PbGe7SeTe7 in Cm by TASK => computed lowest direct band-gap energy E$_{dir}$ 0.847 eV
Sc$_{2}$CoGaGe in C2/m by DFT-PBEsol => V/N 16.7 Å³ per atom